Calculated properties

hexagonal InVSe2 [P-6m2] | DFT (PBEsol) | DOS within ~0.2 eV of E_F: 0.509 states/eV per atom | average Fermi velocity: 3.582 10⁵ m/s | shear modulus (VRH average): 26.81 GPa | polycrystalline Young's modulus (Hill): 69.52 GPa | elastic modulus C11: 125.4 GPa | elastic modulus C12: 41.04 GPa